First-principles data

ZnInGaO4 in R3m, Ca on Ga's site, ordered model, charge -1, no free-carrier scattering, 1e20 defects/cm³, 300 K, relaxation-time approximation
functional: PBEsol (partly with r2SCAN force constants) + T-matrix and Boltzmann transport
remark: the same calculation in r2SCAN missed its lab check on dopants that give free carriers; the defect's scattering is probably a little low; the real, disordered material conducts heat much less well
frequency below which phonons carry 50% of the heat: 1.5 THz
phonon mean free path Λ corresponding to a normalized cumulative thermal conductivity of 50%: 220 nm